near-interfacial V_O in an amorphous Al2O3/InGa3Zn2O8 bilayer, both layers amorphous, 0.4 Å from interface 2 on the amorphous Al2O3 side
functional: HISS
remark: one site in one model; one charge is only metastable; includes a wider rearrangement of the stack; a lower structure may be missing; the same calculation in HSE06 missed its lab check
transition level above valence band of amorphous InGa3Zn2O8 (+2/+1): 5.54 eV

O vacancy with added H and F near the a-HfO2/a-InGa3Zn2O8 interface, 0.7 Å from interface 1 on the amorphous InGa3Zn2O8 side
functional: TASK
remark: one site in one model; the glass itself may hold the carrier; the passivant doesn't stay bonded at the defect; the same calculation in HSE06 missed its lab check
transition level above valence band of amorphous InGa3Zn2O8 (+2/0): 2.56 eV